Formula; Symmetry; Method; Result; experimental value
hexagonal YPt2Al; P63/mmc; PBEsol; "elastic constant C33 199.0 GPa; elastic constant C44 59.99 GPa; Poisson's ratio (Hill average) 0.336; longitudinal speed of sound in a polycrystal 4.297 km/s; transverse speed of sound in a polycrystal 2.135 km/s; elastic Debye temperature 271.1 K"; -
triclinic SnGe3; P-1; r²SCAN; density of states within about 0.4 eV of the Fermi level 0.057 states/eV per atom; -
monoclinic AgCd2GaSe4; Cm; HSE06; "lattice constant a 15.50 Å; lattice constant b 4.205 Å; lattice constant c 7.443 Å; density 5.488 g/cm³; mean distance to the nearest neighbour 2.514 Å; β of the conventional cell 116.3 °"; AgCd2GaSe4 (orthorhombic wurtzite superstructure): density 5.763 g/cm³ (calculated from lattice parameters)
HgZn2Te3; Cc; r2SCAN-L; electron effective mass 0.06 m_e; -